{"formula": "CV2", "sg": "Pbcn", "xc": "the RPA on the bulk modulus (on r2SCAN's orbitals)", "bulk modulus by the RPA [GPa]": 238}